Compound & Case & Functional & Remark & Result \\
\hline
amorphous InGaZnO4 with a low mass density of 5.24 g cm⁻³ & Ga atom (bonded to 4 O; 2.19 Å from the defect) at an O vacancy (charge +2; the missing O was bonded to 1 Ga and 2 Zn; nearest metals Zn at 1.9 Å, Zn at 2.0 Å, Ga at 2.2 Å, Zn at 3.3 Å and Ga at 3.5 Å) & HSE06 on r2SCAN geometries & such values missed their lab check; a learned potential made the glass & quadrupole interaction constant C_Q of the ⁷¹Ga nucleus 31.3 MHz \\
non-crystalline Ga2O3 & Ga atom (neighbours O at 1.82, 1.89, 1.90, 2.04 and 2.16 Å; nearest metal Ga at 3.03 Å; 2.69 Å from the defect) at interstitial H (charge +1; as a hydroxyl; nearest metals Ga at 2.4 Å, Ga at 2.5 Å, Ga at 2.7 Å, Ga at 3.1 Å and Ga at 3.3 Å) & LAK on r2SCAN geometries & such values missed their lab check; a learned potential made the glass; includes a lasting rearrangement of the glass & quadrupole interaction constant C_Q of the ⁷¹Ga nucleus 21.7 MHz; electric-field-gradient (EFG) asymmetry η 0.31 \\
a-In–Ga–Zn–O with cation ratio In:Ga:Zn = 1:3:2 & Ga atom (bonded to 5 O; 3.36 Å from the defect) at interstitial H (charge -1; as H on metal; nearest metals In at 1.8 Å, Ga at 2.7 Å, Ga at 2.7 Å, Zn at 2.8 Å and Zn at 2.9 Å) & LAK on r2SCAN geometries & such values missed their lab check; a learned potential made the glass; usually not the lowest form at this charge & quadrupole interaction constant C_Q of the ⁷¹Ga nucleus 7.3 MHz \\